DFT results

Crystal, Symmetry, Case, Theory, Remark, Heat of formation [eV/atom], measured
Ba2Cu3O7Sc, "Pmmm, No. 47", -, PBE, -, -1.76, -
B2 CoFe, Pm-3m, -, PBE, doubtful: it includes the strain energy of another functional's geometry, -0.05, -
GeO6Si2, "C2, No. 5", -, PBEsol, doubtful: it includes the strain energy of another functional's geometry, -2.38, -
Ag3Rh3Sb2, "P4mm, No. 99", -, MACE-MPA-0 (machine-learned potential), -, -0.09, -
Ta2Se5, I4/mmm, -, PET-MAD-S 1.6 (machine-learned potential), -, -0.30, -
BiS3Sb, -, 2D sheet, PBE, -, -0.27, -
Cd2MgO5Zn2, "R3m, No. 160", -, MACE-MPA-0 (machine-learned potential), -, -1.59, -
PtSTe, P-6m2, -, TPSS, doubtful: it includes the strain energy of another functional's geometry, 0.12, -
K2NbO6Ta, "R-3m, No. 166", -, LDA, -, -3.01, -
NbO4Zr, "P-4m2, No. 115", -, LDA, -, -3.32, -
CsCl-type AlRu, -, -, MS2, -, -0.66, formation enthalpy -120 kJ/mol
Nb2W3C2N3, Pm, -, LDA, -, -0.84, -